formula & symmetry & functional & result \\
\hline
MnCo3Ge2 & P-3m1 & DFT (PBEsol) & mean spin polarisation of the phonon-limited current 94 %; max. current spin polarization P$_{max}$ over all directions (e–ph scattering only) 95 %; magnitude of the mean spin polarization P of the phonon-limited conductivity 94 %; e-ph-limited resistivity at room temperature, minimised over current direction 17.88 uOhm cm \\
silicon monosulfide (SiS) & Cmc2$_{1}$ & AMSET without the carriers' screening of phonons (r2SCAN's bands fitted to HSE06's, with spin-orbit coupling) & POP share of the total hole scattering rate at 600 K (pure crystal) 95 %; thermoelectric power factor (PF) anisotropy ratio, best/worst axis, with hole doping optimized for the best axis (AMSET, T = 600 K) 8.0; peak thermoelectric power factor (PF) for holes along the most favorable axis calculated with AMSET at 600 K 20.8 μW/(cm K²); AMSET electrical conductivity at 600 K for a hole concentration of 10¹⁹ cm⁻³ 35 S/cm; hole mobility at p = 10¹⁹ cm⁻³ and 600 K (AMSET) 22 cm²/(V s) \\